r2SCAN+rVV10 gives AgCuCdSiSe4 (Pc) a bulk modulus of 62 GPa. r2SCAN gives Fe₃Ir (P6₃/mmc) a bulk modulus of 186 GPa.